[MACE-MPA-0+D3(BJ) (machine-learned potential)] Cs4BiSbO5 (Cm) (remark: doubtful: the cell and its end members may not have kept one structure): energy relative to the composition-weighted average of Cs4Sb2O5 and Cs4Bi2O5 in their Cm forms = -2.192 meV/atom